Q: What does transition-state theory with Eckart tunneling on PBE0-D3(BJ)//ωB97X-D3(BJ) give for the gas-phase protolysis Ni(CH2CHCH2)Cp + CH3CH2OH → Ni(CH3CH2O)Cp + CH3CHCH2 (remark: the same calculation in ωB97M-V missed its lab check on rates; needs a change of spin, so may be far slower; another path, which needs no crossing of spins, may set the rate)?
A: The base-10 logarithm of the bimolecular rate constant in cm³ molecule⁻¹ s⁻¹ for the triplet path at 100 °C in the high-pressure limit is -20.1, the base-10 logarithm of the bimolecular rate constant in cm³ molecule⁻¹ s⁻¹ for the triplet path at 200 °C in the high-pressure limit is -18.9, the base-10 logarithm of the bimolecular rate constant in cm³ molecule⁻¹ s⁻¹ for the triplet path at 300 °C in the high-pressure limit is -18.1 and the base-10 logarithm of the bimolecular rate constant in cm³ molecule⁻¹ s⁻¹ for the triplet path at 400 °C in the high-pressure limit is -17.5.

Q: What does transition-state theory with Eckart tunneling on PW6B95-D3(BJ)//ωB97X-D3(BJ) give for the gas-phase protolysis TaHCp2(OH)2 + H2O → TaCp2(OH)3 + H2 (remark: the same calculation in ωB97M-V missed its lab check on rates)?
A: The log₁₀ of the rate coefficient in cm³ molecule⁻¹ s⁻¹ at 100 °C in the high-pressure limit is -25.2, the log₁₀ of the rate coefficient in cm³ molecule⁻¹ s⁻¹ at 200 °C in the high-pressure limit is -22.7, the log₁₀ of the rate coefficient in cm³ molecule⁻¹ s⁻¹ at 300 °C in the high-pressure limit is -21.1 and the log₁₀ of the rate coefficient in cm³ molecule⁻¹ s⁻¹ at 400 °C in the high-pressure limit is -19.8.

Task: estimate the transition-state theory with Eckart tunneling on PBE0-D3(BJ)//ωB97X-D3(BJ) result for the gas-phase protolysis SiHF2N(CH3)2 + HF → SiF3N(CH3)2 + H2 (remark: the same calculation in ωB97M-V missed its lab check on rates).
Answer: log₁₀ of the rate coefficient in cm³ molecule⁻¹ s⁻¹ at 100 °C in the high-pressure limit -27.8, log₁₀ of the rate coefficient in cm³ molecule⁻¹ s⁻¹ at 200 °C in the high-pressure limit -24.8, log₁₀ of the rate coefficient in cm³ molecule⁻¹ s⁻¹ at 300 °C in the high-pressure limit -22.9 and log₁₀ of the rate coefficient in cm³ molecule⁻¹ s⁻¹ at 400 °C in the high-pressure limit -21.4

Task: estimate the transition-state theory with Eckart tunneling on ωB97M-V//ωB97X-D3(BJ) result for the gas-phase oxidative addition Rh(C$_2$H$_4$)$_2$(acac) + HI ⟶ RhH(C$_2$H$_4$)$_2$I(acac) (acac: acetylacetonate) (remark: this method missed its lab check on rates; part of the path wasn't followed, so the barrier may be higher; may be far slower at low pressure).
Answer: log₁₀ of the rate coefficient in cm³ molecule⁻¹ s⁻¹ at 100 °C in the high-pressure limit -16.2, log₁₀ of the rate coefficient in cm³ molecule⁻¹ s⁻¹ at 200 °C in the high-pressure limit -15.7, log₁₀ of the rate coefficient in cm³ molecule⁻¹ s⁻¹ at 300 °C in the high-pressure limit -15.3 and log₁₀ of the rate coefficient in cm³ molecule⁻¹ s⁻¹ at 400 °C in the high-pressure limit -15.0